Simulation summary

MnFePdNi₂Pt₃ (Amm2, #38) / LAK / density of states within about 0.4 eV of the Fermi level 0.433 states/eV per atom / spin polarisation near the Fermi level -34.04 % / largest spin moment on one atom 3.999 μB
ZrTi₃N₄ (Cmmm, #65) / DFT (r2SCAN) / density of states within about 0.4 eV of the Fermi level 0.412 states/eV per atom
platinum (Pt) (Fm3̄m, #225), neutral interstitial H atom (Hᵢ), 27-atom cell / DFT-PBEsol / density of states within about 0.4 eV of the Fermi level 1.434 states/eV per atom
W (Im-3m), neutral W interstitial, 32-atom cell / DFT-PBEsol / density of states within about 0.4 eV of the Fermi level 0.555 states/eV per atom